{"formula": "YScRu₄", "sg": "#216", "xc": "r2SCAN meta-GGA", "Curie temperature [K]": 30, "mean-field ordering temperature [K]": 39, "Weiss temperature [K]": 39, "magnon bandwidth [meV]": 196, "spin wave stiffness D [meV Å²]": 901, "micromagnetic exchange stiffness [pJ/m]": 2.2}
{"formula": "Y₂PtSi₂", "sg": "#12", "xc": "r2SCAN meta-GGA", "Curie temperature [K]": 130}